(101)-oriented alpha-cristobalite SiO2 with a silanol number of 4.9 OH/nm2 (all single silanols), reaction O-GeMe3* + H → O-GeMe2* + CH4 (ligand's removal by a hydrogen atom; following O-H* + GeMe4 → O-GeMe3* + CH4; the grafted Ge is bonded to one O of the surface), simulation box cross-sectional area: 1.63 nm2 by transition-state theory on HSE06-D3(BJ)//r²SCAN+rVV10 with a ωB97M-V cluster correction (remark: not checked against measurements) => base-10 logarithm of the forward reaction rate (s⁻¹ per vacant site) for the gaseous reactant at 1 Torr and 100 °C -7.4, base-10 logarithm of the forward reaction rate (s⁻¹ per vacant site) for the gaseous reactant at 1 Torr and 200 °C -4.8, base-10 logarithm of the forward reaction rate (s⁻¹ per vacant site) for the gaseous reactant at 1 Torr and 300 °C -3.1, base-10 logarithm of the forward reaction rate (s⁻¹ per vacant site) for the gaseous reactant at 1 Torr and 400 °C -1.9